Calculated properties

Calculations on an In atom (bonded to 5 O; to 6 O without the defect; 2.34 Å from the defect) at an O vacancy (charge 0; the missing O was bonded to 1 In, 1 Ga and 2 Zn; nearest metals Ga at 1.5 Å, Zn at 1.7 Å, In at 2.3 Å, Zn at 2.6 Å and Zn at 3.3 Å) in amorphous-phase InGaZnO$_{4}$ with HSE06 on r2SCAN geometries (remark: such values missed their lab check, which had only other elements; a learned potential made the glass) yield a QCC C_Q for In-115 of 197 MHz.